First-principles data

Formula & Space group & System & Theory & Remark & Result \\
\hline
monoclinic ZrMg2O4 & C2/m, No. 12 & (010) surface plane, 6.6 Å slab & r²SCAN & - & electron affinity 1.77 eV \\
cubic Ag5La & F-43m, No. 216 & neutral antisite Ag on the La sublattice, cell size N_atoms = 24 & HISS & - & density of states within about 0.4 eV of the Fermi level 0.364 states/eV per atom \\
cubic ZnAuPdSc & F-43m, No. 216 & (110) surface plane, 11.3 Å slab & GGA-PBEsol & - & work function 4.07 eV \\
Fe5Pt2PdNi2 & P4/mmm & - & HSE & doubtful: it includes the strain energy of another functional's geometry & energy of formation -0.30 eV/atom \\
zirconia (ZrO2) & - & (001) film, approximately 8 Å thick, with Se on the outermost O sites & PBE0@PBE & - & ionization energy 6.72 eV \\
tetragonal Fe4ScAs2 & P42/mnm, No. 136 & (100) surface plane, 3.5 Å slab & MGGAC & doubtful & work function 4.50 eV \\
rhombohedral ordered Hf0.75Zr0.25SeH2 & R3m, No. 160 & - & r2SCAN0 & - & calculated band gap 1.78 eV \\
RbK2P & Fm-3m & S substituting for P, 1 in 8 & r²SCAN & doubtful: the moment doesn't fit the electron count, so bands are partly filled on this k-mesh & calculated widest gap near the Fermi level 1.166 eV; calculated gap between filled and empty levels 0.000 eV \\
tetragonal germanium ditelluride (GeTe2) & I-4, No. 82 & Al at the Ge position, 1 out of 10 & GGA-PBEsol & - & substitution energy -0.82 eV \\
Au5Sc & - & (010) film, approximately 8 Å thick, with Pt on the outermost Au sites & HSE & doubtful & work function 4.88 eV \\
tetragonal Ga6CoBa & P4/mmm, No. 123 & Zn at the Ga position (next to 5 Ga), doped with 4.17% zinc & SOGGA & - & density of states within about 0.4 eV of the Fermi level 0.536 states/eV per atom \\
tetragonal PbZrO4 & I41md, No. 109 & (110) surface plane, 4.9 Å slab & r²SCAN & - & calculated band gap 1.65 eV \\
tetragonal Zn5Ag4 & I4/mmm, No. 139 & Au at the Zn position (next to 4 Ag and 8 Zn), 1 out of 15 & r²SCAN & doubtful & density of states within about 0.4 eV of the Fermi level 0.247 states/eV per atom \\
K2Li2TiSe4 & C222 & - & HSE & - & volume 27.5 Å³/atom \\
Sn2GeSiO8 & C2 & - & r²SCAN & doubtful: it includes the strain energy of another functional's geometry & energy of formation -1.93 eV/atom \\
tetragonal AlMoNbTi & P4mm, No. 99 & Hg at the Al position, 1 out of 8 & HSE & - & substitution energy 1.15 eV \\
Au3VSe4 & P-43m & - & rSCAN & - & energy of formation -0.27 eV/atom \\
MgPd5Te & P4/mmm & neutral Mg vacancy, 28-atom cell, from the pure elements & PET-MAD-S 1.6 (machine-learned potential) & - & defect formation energy 3.43 eV \\
La2Rh4ZnGe3 & P-4m2 & neutral La vacancy, 30-atom cell & HSE & - & density of states within about 0.4 eV of the Fermi level 0.429 states/eV per atom \\
Nb2GaC & R-3m & Pb substituting for Ga, 1 in 7 & vdW-DF3-opt2 & - & density of states within about 0.4 eV of the Fermi level 0.498 states/eV per atom \\
orthorhombic Bi3Sr5O & Fmmm, No. 69 & Sb at the Bi position (9-fold site), 1 out of 12 & HSE & - & density of states within about 0.4 eV of the Fermi level 0.105 states/eV per atom \\
zircon-type holmium orthovanadate & - & - & PBEsol+U+SOC & - & net moment 0.65 μB/atom \\
monoclinic PtFe5Pd & Cm, No. 8 & - & SevenNet-0 (machine-learned potential) & doubtful: the cell and its end members may not have kept one structure & energy of mixing from PdPt6 and PdFe6 in the C2/m structure -112.1 meV/atom \\
monoclinic SnZrSe4 & P2/m, No. 10 & sheet, 2-layer-thick film & r2SCAN+D3(BJ) & - & density of states within about 0.2 eV of the Fermi level 0.165 states/eV per atom \\
yttrium iodide (YI3) & - & neutral vacant Y site in a sheet, cell size N_atoms = 32 & HSE & - & calculated widest gap near the Fermi level 1.492 eV; largest spin moment on one atom 0.268 μB \\
AlZr3C2 MAX phase & - & Ti at the Zr position (3-fold site), 1 out of 24 & r²SCAN & - & substitution energy 0.13 eV \\
cubic MoVNb2 & Fm-3m, No. 225 & (110) surface plane, 8.9 Å slab & r²SCAN & - & surface energy 2.48 J/m2 \\
1T'-TaTe2 & C2/m & P substituting for Te (site 2 of 3), 1 in 18 & SOGGA & doubtful: the cells may differ in a second way, such as a distortion that only some of them made, so their differences needn't come from the stated change & density of states within about 0.4 eV of the Fermi level 0.397 states/eV per atom \\
2H-silicon carbide & P63mc, No. 186 & Re at the Si position, 1 out of 36 & LDA & - & net spin moment of the cell 1 μB; largest spin moment on one atom 0.626 μB \\
trigonal ZrLiSe2 & P-3m1, No. 164 & (10-10) surface plane, 9.6 Å slab & r2SCAN+SOC & doubtful: it includes the strain energy of another functional's geometry & surface energy 0.60 J/m2 \\
CrCo2Ge & Fm-3m & (110) surface, 4.0 Å film & LDA+SOC & - & net moment 0.53 μB/atom \\
monoclinic Sn5Te6 & C2/m, No. 12 & (110) surface plane, 12.4 Å slab & r2SCAN+D3(BJ)-ATM & - & surface energy 0.30 J/m2 \\